Calculated properties

1. Ca3In2Sn4 (C2/m, #12): r2SCAN 5p-projected electron count per Sn site in the occupied bands 3.3, centroid of the occupied Sn 5p PDOS (EF = 0) -2.52 eV
2. NbV2Si (Cmcm, #63): r2SCAN ε2 at 3 eV excluding the intraband (Drude) term 20, ε2 at 5 eV excluding the intraband (Drude) term 9.0